DFT results

## non-crystalline GeSe2, reaction Se-Se + HBr → Se-Br + H-Se of one molecule with one Se-Se bond, at one 2.36 Å bond picked as typical, with the attacked Se bonded to 1 Ge and 1 Se, and the leaving Se to 1 Se and 1 Ge at an angle of 101° to the bond, in the product
r2SCAN+rVV10 results
remark: a learned potential made the glass
distance from the attacked Se to the leaving Se: 3.50 Å
distance from the attacked Se to the molecule's Br: 2.36 Å
distance from the molecule's Br to the transferred H: 4.96 Å
distance from the leaving Se to the transferred H: 1.49 Å